{"formula": "HgAl2SiSb4", "sg": "I-42m", "xc": "r2SCAN with the gap of HSE06, with independent particles", "film k at 365 nm": 2.27, "refractive index n of the film at 365 nm": 3.65}